Computed values

1. monoclinic NiCoTe2O6 [C2, #5], at 300 K: r2SCAN+U lattice thermal conductivity along the a axis 3.4 W/mK, lattice thermal conductivity κl in the b direction 1.6 W/mK, κ_lat (c axis) 2.7 W/mK
2. tetragonal TiZr2O6 [P42/mnm, #136]: r2SCAN meta-GGA hole polaron coupling constant (Froehlich alpha) 3.20, E_bind of the hole polaron 281 meV, polaron mass for holes 4.0 m_e, mean energy of the longitudinal polar phonons 84 meV
3. orthorhombic AlRbSe2 [Fddd, #70]: r2SCAN+rVV10 vibrational contribution to the free energy at 50 K 28 meV per atom, vibrational contribution to the free energy at 100 K 21 meV per atom, vibrational contribution to the free energy at 200 K -5 meV per atom, vibrational contribution to the free energy at 298 K -42 meV per atom, vibrational contribution to the free energy at 600 K -198 meV per atom, vibrational contribution to the free energy at 1000 K -463 meV per atom
4. Th2Pd [I4/mcm]: r2SCAN meta-GGA phonon energy at which the cumulative resistivity at 77 K reaches 50% of its total 7.9 meV